Computed values

Formula	Symmetry	Method	Result
NbNCl2	P2_1/m, No. 11	HSE06	theoretical band gap 3.03 eV
SnIrLa	P-62m, No. 189	r2SCAN	shear modulus 39.9 GPa